Simulation summary

| Compound | Symmetry | Case | Functional | Remark | Result |
|---|---|---|---|---|---|
| Ta-Ru compound Ta₅Ru | P4/mmm | (110) surface, 11.3-Å-thick slab | r2SCAN+SOC | doubtful: it includes the strain energy of another functional's geometry | specific surface energy 2.78 J m-2 |
| NaLiTiTeO₆ | R3 | - | GGA-PBEsol | doubtful | CBM effective mass 0.87 m_0 |
| silver telluride (Ag₃Te) | Pm-3m | (111) surface, 9.8-Å-thick slab | GGA-PBEsol | - | specific surface energy 0.54 J m-2 |
| In₂GeO | Fdd2 | - | GGA-PBEsol | - | calculated bandgap 0.00 eV |
| AlGaSb₂O₈ | Cm | - | GGA-PBEsol | - | atomic volume 12.2 Å³ per atom |
| ZrTiS₂Se₂ | P2/m | - | r2SCAN+rVV10 | doubtful: the gap is so narrow that the bands may be crossed or inverted | calculated E_g^dir 0.242 eV |
| In₇N₂P₃As₂ | Cm | Sn at the As position (Sn_As) (site 1 of 2), doped with 16.7% tin | r²SCAN | - | a 13.41 Å; length of lattice vector b 4.002 Å; cell parameter along the c axis 12.17 Å; average distance from the dopant site to its 4 nearest neighbors 2.746 Å; ΔV_atom/V_atom 1.039 % |
| wolframite-type ScTaO₄ | P2/c | Ce at the Sc position (Ce_Sc), 1 in every 4 substituted | GGA-PBEsol | - | net spin magnetisation per cell 1 μ_B; largest local magnetic moment (spin contribution) 0.799 μ_B |